r²SCAN predicts that a neutral Au-site vacancy (next to 8 Au and 4 Cu) in CuAu4 (I4/mmm) (25-atom host supercell) has a mean density of states in a window of roughly ±0.4 eV centred on EF of 0.264 states/eV per atom.
r2SCAN+SOC predicts that S-site Bi in a sheet of tantalum disulfide (TaS2) (site fraction 1/24) has a mean density of states in a window of roughly ±0.4 eV centred on EF of 0.325 states/eV per atom.
PBEsol predicts that neutral antisite Ga on the Sc sublattice in Ga2Sc6O (Fm-3m) (36-atom host supercell) has a mean density of states in a window of roughly ±0.4 eV centred on EF of 0.927 states/eV per atom.
TM predicts that a neutral Mg interstitial in Mg2Zr4CN (P-3m1) (32-atom cell) has a mean density of states in a window of roughly ±0.4 eV centred on EF of 0.618 states/eV per atom.
HSE12s predicts that N-site P in RhTi2N (R-3m) (site fraction 1/7) has a mean density of states in a window of roughly ±0.4 eV centred on EF of 0.483 states/eV per atom.
PBEsol+SOC gives Pt3Np (P63/mmc) a mean density of states in a window of roughly ±0.4 eV centred on EF of 1.638 states/eV per atom, a highest spin moment of any atom of 2.753 μ_B and a largest magnitude of the atomic orbital moment μL of 3.525 μ_B.
PBEsol gives AgPd3La2P4 (C222) a mean density of states in a window of roughly ±0.4 eV centred on EF of 0.334 states/eV per atom.
HSEsol gives Pt substituting for Fe (next to 3 Fe and 5 Si) in Fe11Si5 (Pm-3m) (1 in 22) a mean density of states in a window of roughly ±0.4 eV centred on EF of 0.365 states/eV per atom, an electron spin polarization in an energy window around EF of -32.56 %, a total magnetic moment per cell of 50.6 μ_B and a highest spin moment of any atom of 3.018 μ_B.
N12 gives CuAu3Sc4 (P4/mmm) a mean density of states in a window of roughly ±0.4 eV centred on EF of 0.920 states/eV per atom.
HSE06 predicts that neutral antisite Mn on the Mg sublattice (next to 1 Bi, 10 Mg and 1 Mn) in BiMnMg14 (P-6m2) (32-atom host supercell) has a mean density of states in a window of roughly ±0.4 eV centred on EF of 0.392 states/eV per atom, an electron spin polarization in an energy window around EF of -9.59 %, a total magnetic moment per cell of 12.36 μ_B and a highest spin moment of any atom of 4.605 μ_B.
LDA predicts that ordered Nb2.5Ta0.5Ge2 (P4/m) (remark: doubtful: the average over energy may be far from the value at the Fermi level itself, and can even change the other way) has a mean density of states in a window of roughly ±0.4 eV centred on EF of 0.582 states/eV per atom.
HISS gives neutral antisite S on the Au sublattice in AuV4C2S (P-6m2) (32-atom host supercell) a mean density of states in a window of roughly ±0.4 eV centred on EF of 0.413 states/eV per atom.
PBEsol predicts that Ta-site Nb in RhTaSi (Pnma) (site fraction 1/8) (remark: doubtful: the average over energy may be far from the value at the Fermi level itself, and can even change the other way) has a mean density of states in a window of roughly ±0.4 eV centred on EF of 0.352 states/eV per atom.
PBEsol predicts that Zn-site In (next to 4 Ag, 2 Al and 6 Zn) in AlZn5Ag2 (I4/mmm) (site fraction 1/20) has a mean density of states in a window of roughly ±0.4 eV centred on EF of 0.299 states/eV per atom.
PBEsol predicts that Au substituting for Pt in CaYPt2 (Fm-3m) (1 in 16) has a mean density of states in a window of roughly ±0.4 eV centred on EF of 0.443 states/eV per atom.
HSE06 predicts that In-site Sn (site 3 of 5) in In5N3P2 (Cm) (site fraction 1/15) has a mean density of states in a window of roughly ±0.4 eV centred on EF of 0.058 states/eV per atom.